We ran r2SCAN+U on H₂MnO₈Se₂ (space group P2₁/c) and found that its mh* (22° from a*) is 17 m_0 and its hole effective mass along b is 18 m_0.
We ran r2SCAN+rVV10 on LaNa₃Nd₂Se₆ (space group C2/m) and found that its effective hole mass along the ab-plane normal is 0.65 m_0, its hole eff. mass (a direction) is 2.0 m_0 and its hole effective mass along b is 2.0 m_0.